Simulation summary

isolated neutral N–Zn diatomic system, ΔE = E_pair − ΣE_atom, lowest electronic state identified; scalar-relativistic LDA (remark: not checked against measurements); interatomic potential at 1.5 Å 0.430 eV; interatomic potential at 1.6 Å -0.283 eV; interatomic potential at 1.8 Å -0.714 eV; interatomic potential at 2 Å -0.835 eV
initially unpassivated tungsten (110) surface with oxygen adsorbed to an areal density of 7.1 atoms/nm², A = 0.85 nm² per surface cell; r²SCAN+rVV10 (remark: from a provisional projection); mean O-W ICOHP for added oxygen bonded to 3 W -4.17 eV; mean ICOBI per O–W bond, added O with 3 W neighbors 0.51
reactant complex of the gas-phase protolysis WH2Cp2 + HCOOH → WH2(HCOO)Cp + CpH, spin multiplicity 1; ωB97X-D3(BJ); ΔS with respect to the free reactants at 298 K and 1 bar -150.8 J/(mol K); total Hirshfeld charge of the reactant 1 fragment 0.08 e
amorphous In-Ga-Zn oxide (In:Ga:Zn = 10:1:1), In atom (bonded to 5 O at 2.02 to 2.22 Å), defect-free, quenched sample 2; r²SCAN with semicore states (remark: such values missed their lab check, which had only other elements; a learned potential made the glass); C_Q(¹¹⁵In) -211 MHz
isolated neutral C–S diatomic system, ΔE = E_pair − ΣE_atom, lowest electronic state identified; scalar-relativistic PBE0 (remark: not checked against measurements); interatomic potential at 0.07 Å 12348.4 eV; interatomic potential at 0.1 Å 7316.6 eV; interatomic potential at 0.125 Å 5146.8 eV; interatomic potential at 0.2 Å 2316.9 eV; interatomic potential at 0.25 Å 1509.4 eV; interatomic potential at 0.3 Å 1016.2 eV
an interstitial O2 molecule in amorphous In-Ga-Zn oxide (In:Ga:Zn = 1:3:2), at a site beside a void where it rests at charge 0 as a triplet O2 molecule, with O bonded to In at 2.39 Å, and O bonded to Zn at 2.41 Å; DD-PBE0 (remark: a learned potential made the glass; not checked against measurements, and a related check on crystals missed; one site in one model); (0/2−) charge transition level below the CBM 1.54 eV; (0/−) charge transition level below the CBM 1.75 eV; (−/2−) charge transition level below the CBM 1.32 eV
single-layer α-In2Se3, relaxed from a polar start, fourfold metal below and sixfold above; r2SCAN (remark: not checked against measurements); calculated electronic band gap 1.20 eV
cleavage of the Si–O bond in Si(CH3)3-OSi(OH)3 (a model cluster for a silylated oxide or low-k dielectric) by aqueous H2PO4⁻, 3 extra explicit H2O, [etchant] = 1 M, direct route, no adduct; PBE0-D3(BJ)/SMD//B3LYP-D4 (remark: this method missed its lab check; the change with temperature is unreliable); common logarithm of the transition-state theory (TST) rate per bond per second in 1 molar etchant at 80 °C -6.3; common logarithm of the transition-state theory (TST) rate per bond per second in 1 molar etchant at 160 °C -4.6
polar orthorhombic (Pca21) Hf0.5Zr0.5O2, (111) film at 0% biaxial strain, one quasi-random Hf16Zr16O64 cell, lowest unconstrained path found for polarization reversal in 32 formula units; r²SCAN+rVV10 (remark: not checked against measurements); activation barrier for ferroelectric switching 57.8 meV per formula unit
H/Si(001)-(2×1) with ε∥ = +3.0%, neutral P atom on Si's site, lateral cell area of 2.51 nm²; HSE06-D3(BJ)//r²SCAN+rVV10 (remark: r2SCAN+rVV10 missed its lab check; its electronic state is in doubt); segregation energy from layer 9 to layer 6, negative if favorable -0.03 eV; segregation energy from the ninth atomic layer to the top atomic layer, with that site's H gone to the gas as ½ H2 (negative if favourable) -0.43 eV
gaseous SbS2⁻, singlet, anion of: antimony disulfide; ωB97X-D3(BJ); energy of zero-point vibrations 0.068 eV
amorphous phase of In-Ga-Zn-O with 1:3:6 cation stoichiometry, O atom (bonded to 1 In, 1 Ga and 2 Zn at 1.88 to 2.25 Å), quenched sample no. 2, free of defects; LAK on r²SCAN geometries (remark: such values missed their lab check; a learned potential made the glass); electric quadrupole coupling constant C_Q of the O-17 nucleus -2.11 MHz